First-principles data

## CeVI6 [P-31m]
r2SCAN+U+rVV10 shifted to the HSE06 gap results
computed offset of the absorption onset above the band gap: 0.08 eV
E_onset (direct absorption, α = 10/μm): 1.89 eV
linear absorption coefficient (direct transitions, 589 nm): 10 per μm
limiting efficiency of a 0.5-micrometre-thick solar cell based on the direct absorption spectrum: 16.3 %

## YCoRuP2 [I-4m2]
r2SCAN meta-GGA results
ratio of absorption cross-section to particle volume for a small sphere suspended in water at wavelengths of 400 to 700 nm: 16 μm²/μm³
ratio of absorption cross-section to particle volume for a small sphere suspended in water at wavelengths of 700 to 1350 nm: 5.6 μm²/μm³

## Ca3Ir2C [C2/c]
r2SCAN meta-GGA results
V/N: 21.3 Å3/atom

## Y2Mn4Cu3C3 [C2/c]
r2SCAN meta-GGA results
NN Mn–C separation: 1.95 angstrom
NN Y–C separation: 2.38 angstrom
nearest-neighbour Cu–Cu distance: 2.63 angstrom